Calculated properties

Within GGA-PBE, AuPtEu2 [Fm-3m] (+2.4% isotropic strain within the (001) plane) is found to have a calculated bandgap of 0.00 eV.
Within DFT-LDA, Ga4CdAs4S [R3m] is found to have a calculated bandgap of 0.18 eV.
silicon carbide [F-43m] (cell parameters taken from GeC) was studied in WC, where its calculated bandgap equals 1.38 eV. As measured, unstrained SiC (3C, F-43m) has a band gap of 2.36 eV (300 K).
PdNiK4As4 [C2/m] was studied in HSE06 hybrid DFT (remark: doubtful: the step to a band edge, which was taken from another method's bands, may not hold here), where its calculated bandgap equals 1.32 eV.
MoVSSeTe2 [P3m1] (at a pressure of 1 GPa) was studied in DFT-LDA, where its calculated bandgap equals 0.00 eV.
InGaSb2 [P3m1] was studied in r²SCANh (remark: doubtful: the step to a band edge, which was taken from another method's bands, may not hold here), where its calculated bandgap equals 0.40 eV. Measurements on Ga0.5In0.5Sb (alloy, F-43m) find a band gap of 0.43 eV.
Within GGA-PBEsol, Mo3NbAs4 [Pm] (+1% equibiaxial strain in (001), other strain components zero) is found to have a calculated bandgap of 0.00 eV.
A sheet of HfSSe was studied in TPSS, where its calculated bandgap equals 0.74 eV.